DFT results

Compound & Symmetry & Theory & Remark & Total magnetic moment per atom [μB/atom] \\
\hline
LaRhB & Pnma & r2SCAN & - & 0.00 \\
Pt$_3$AlO$_2$ & P$\bar{3}$m1 & r2SCAN & the magnetic order is undecided & 0.07 \\
Nb$_2$SiO$_7$ & P2$_1$ & r2SCAN+rVV10 & - & 0.00 \\
BeAl$_2$SiN$_4$ & I$\bar{4}$2m & r2SCAN & - & 0.00 \\
PtHfIrO$_6$ & P2$_1$/c & r2SCAN & - & 0.02 \\
Ga$_7$Al$_4$As$_{11}$ & P3m1 & r2SCAN & - & 0.00 \\
Y$_2$Cr$_3$Sn$_5$ & Pmmn & r2SCAN & - & 0.35 \\
Na$_3$Mn$_2$P$_3$ & R$\bar{3}$m & r2SCAN & - & 0.00 \\
CaRuSiSe$_5$ & Pc & r2SCAN & - & 0.00 \\
Pt$_2$O$_3$ & Cmce & r2SCAN & - & 0.00 \\
BaCoO$_2$ & I$\bar{4}$2d & r2SCAN+U & - & 0.00 \\
Cu2Sn2O5 & P-1 & r2SCAN+rVV10 & - & 0.00 \\